DFT results

| formula | system | functional | Zr IAO atomic charge [e] | intrinsic atomic orbital charge on the acetylacetonate ligand [e] | average IAO charge per water ligand [e] | net IAO charge on coordinated hydroxide [e] | max q_IAO(H) [e] |
|---|---|---|---|---|---|---|---|
| [Zr(C5H7O2)(OH)(H2O)4]²⁺(aq) | pentagonal bipyramidal, singlet, ligand bound by 2 carbonyl O; ligand, in any protonation state: acetylacetonate | ωB97M-V/SMD//B3LYP-D4 with no outer waters | 1.77 | -0.27 | 0.20 | -0.32 | 0.449 |